PET-OMAD-S (machine-learned potential) predicts that BaIrRh2In4 intermetallic (R-3m, rhombohedral) (remark: without LO-TO splitting) has a highest zone-center phonon of 192 cm-1.